DFT results

## clean Ta(110), surface Ta atom (bonded to 10 Ta, and to 2 C and Mg of the adsorbate; 0.3 Å above the adsorbate-free surface's top heavy atom; one of 3 alike) beside reacted MgCp2 (split into C10H8Mg (on Ta) and 2 × H (on Ta)), 0.81 nm⁻² coverage
PBEsol ΔSCF on r²SCAN+rVV10 geometries results
remark: its lab check passed, but had no case like this; other products may be lower
BE(Ta 4f7/2) relative to the Fermi edge with single-line experimental calibration: 22.18 eV
EB(Ta 4f7/2) − EB(substrate Ta 4f7/2): 0.61 eV

## bare θ-TaN(0001), ending in Ta, surface Ta atom (bonded to 3 N, and to Ru of the adsorbate; level with the adsorbate-free surface's top heavy atom; one of 3 alike) beside reacted RuO4 (split into Ru (on Ta) and 4 × O (on Ta)), coverage 1.12 per nm²
r²SCAN ΔSCF on r²SCAN+rVV10 geometries results
remark: its lab check passed, but had no case like this; the surface is metastable, as it has a lower form; its calibration, in a metal, may not carry over; other products may be lower
BE(Ta 4f7/2) relative to the Fermi edge with single-line experimental calibration: 22.87 eV